With PBEsol, we obtain for a neutral C vacancy in trigonal Si3CGe2 [P3m1] (relative to the pure elements, supercell of 24 atoms) a formation energy of -1.36 eV.
Calculations on a neutral C vacancy (next to 3 Nb and 3 Ta) in rhombohedral Ta3NbC4 [R-3m] (relative to the pure elements, supercell of 32 atoms) with PBE yield a formation energy of 0.43 eV.
With PBEsol, we obtain for a neutral Ni vacancy in tetrataenite (NiFe) (supercell size: 32 atoms, chemical potential limit: Fe-rich) a formation energy of 2.28 eV.
Calculations on a neutral C vacancy (site 5 of 6) in trigonal MoSi2C3 [P3m1] (relative to the pure elements, supercell of 48 atoms) with PBEsol yield a formation energy of 0.23 eV.
Calculations on neutral antisite Ga on the Al sublattice in rhombohedral Ga3AlO6 [R3] (relative to the pure elements, supercell of 40 atoms) with PET-OMat-S (machine-learned potential) yield a formation energy of 3.03 eV.
With PBEsol, we obtain for neutral B in an interstitial position in hexagonal TaNb3C4 [P-6m2] (relative to the pure elements, supercell of 32 atoms) a formation energy of 2.15 eV.
Calculations on a neutral In-on-Cu antisite in chalcopyrite CuInSe2 [I-42d] (32-atom cell, from the pure elements) with LDA (remark: doubtful: it includes the strain energy of another functional's geometry) yield a formation energy of 0.47 eV.
Calculations on a neutral Al interstitial in PdNiAl3 [P3m1] (30-atom cell, from the pure elements) with PBE (remark: doubtful: it includes the strain energy of another functional's geometry) yield a formation energy of 0.67 eV.
Calculations on a neutral Se vacancy (site 2 of 5) in Zn6SSe5 [P3m1] (36-atom cell, from the pure elements) with PET-OMAD-S (machine-learned potential) yield a formation energy of 3.53 eV.
With PW91, we obtain for a neutral Pb vacancy (next to 3 S, 1 Se and 2 Te) in monoclinic Pb4S2SeTe [P2/m] (relative to the pure elements, supercell of 32 atoms) (remark: doubtful: it includes the strain energy of another functional's geometry) a formation energy of 2.11 eV.
Calculations on a neutral Ti vacancy in rhombohedral HfTiC2 [R-3m] (relative to the pure elements, supercell of 28 atoms) with MACE-MPA-0 (machine-learned potential) yield a formation energy of 7.78 eV.
Calculations on a neutral W-on-Te antisite in WSeTe [P63mc] (24-atom cell, from the pure elements) with PET-OMat-S (machine-learned potential) (remark: doubtful: it includes the strain energy of another functional's geometry) yield a formation energy of 4.35 eV.
Calculations on a neutral Y vacancy (site 1 of 2) in SmY [P-6m2] (32-atom cell, Sm-rich) with SevenNet-0 (machine-learned potential) yield a formation energy of 0.95 eV.
With PET-OMat-S+D3(BJ) (machine-learned potential), we obtain for a neutral P vacancy (5-fold site) in monoclinic CuP2 [P21/c] (supercell size: 24 atoms, chemical potential limit: P-rich) a formation energy of 2.42 eV.
Calculations on a neutral Hf-on-Ti antisite (site 1 of 2) in HfTi3O8 [P-4m2] (48-atom cell, from the pure elements) with PET-OMat-S (machine-learned potential) yield a formation energy of -1.44 eV.
Calculations on a neutral O vacancy (site 3 of 6) in HfZr3O8 [Amm2] (24-atom cell, from the pure elements) with MACE-MPA-0 (machine-learned potential) yield a formation energy of 5.73 eV.